Task: estimate the r2SCAN+U+rVV10 result for monoclinic Cu8NiV7O32 (space group Cm, #8).
Answer: density 4.71 g/cm³ and energy above competing phases 175 meV/atom